Simulation summary

copper [Fm-3m], freestanding 1.07-nm-thick (100)-oriented thin film, 6 layers of atoms, upper face decorated with ordered fluorine adatoms at an areal density of 7.8 nm⁻²
functional: r2SCAN
remark: this method missed its lab check on elements' work functions
average work function of the top and bottom surfaces: 5.58 eV